When the (11-20) surface plane of In2Al5 [#166] (slab thickness = 7.7 Å) is calculated with MACE-MPA-0 (machine-learned potential), the surface energy is 0.5 J/m².
We ran PET-OMat-S (machine-learned potential) on the (100) surface plane of rutile-type silica (slab thickness = 12.7 Å) and found that its surface energy is 1.0 J/m². Measurements on SiO2 (phase not stated) find a mean surface energy of 0.287 J/m² (surface free energy in vacuo).
When the (11-20) surface plane of Ga5P2As3 [#160] (slab thickness = 7.9 Å) is calculated with r2SCAN, the surface energy is 0.8 J/m².
When the (11-20) surface plane of TaSiC2 [#160] (slab thickness = 9.6 Å) is calculated with PBE (remark: doubtful: it includes the strain energy of another functional's geometry), the surface energy is 1.9 J/m².
We ran PBE+D3 on the (100) surface plane of PbMgO2 [#129] (slab thickness = 4.8 Å) and found that its surface energy is 1.5 J/m².
When the (110) surface plane of zinc-blende ZnTe (slab thickness = 8.7 Å) is calculated with RPBE+D3(BJ) (remark: doubtful: it includes the strain energy of another functional's geometry), the surface energy is 0.6 J/m². Measurements on it find a surface energy of 0.56 J/m² ((110) face, fracture energy, fracture experiments).
We ran r2SCAN on the (101) surface plane of LaRu2P2 [#139] (slab thickness = 7.6 Å) (remark: doubtful: it includes the strain energy of another functional's geometry) and found that its surface energy is 1.6 J/m².
When the (11-20) surface of Ca2SbCl [P3m1] (9.2 Å film) is calculated with PBEsol, the surface energy is 0.5 J/m².
We ran MACE-MPA-0 (machine-learned potential) on the (11-20) surface of Ga2Al2N3P [P3m1] (6.6 Å film) and found that its surface energy is 1.0 J/m².
When the (100) surface plane of LaIrSi3 [#107] (slab thickness = 8.6 Å) is calculated with PBE, the surface energy is 1.2 J/m².
When the (110) surface plane of rock-salt lithium chloride (slab thickness = 7.2 Å) is calculated with PBE, the surface energy is 0.3 J/m².
When the (10-10) surface plane of Zr2NbN3 [#164] (slab thickness = 11.0 Å) is calculated with SevenNet-0 (machine-learned potential), the surface energy is 1.9 J/m².